DFT results

Calculations on a freestanding AlN thin film with (11$\bar{2}$0) orientation and 10 cation layers derived from the wurtzite structure (P63mc) (after adsorption of 3 H$_2$O per 27 Å² on each of the two surfaces) with PBEsol on r²SCAN+rVV10 geometries (remark: not checked against measurements) yield a relative energy (bulk P63mc wurtzite plus free H$_2$O at 0 K set to zero) of -360.9 meV per cation.